Computed values

[r2SCAN+rVV10 shifted to the HSE06 gap] MgAs2S4 (C2/m): index of refraction at 589 nm along a principal axis tilted 5° from a = 2.62, refractive index (589 nm, nearly ⊥ ab plane) = 2.89, n (E ∥ b, λ = 589 nm) = 3.60
[r2SCAN] Ga3SnZn (P21/m): perceptual lightness L* = 92, CIELAB a* = 0.00, b* = 1, C* (CIELAB color) = 1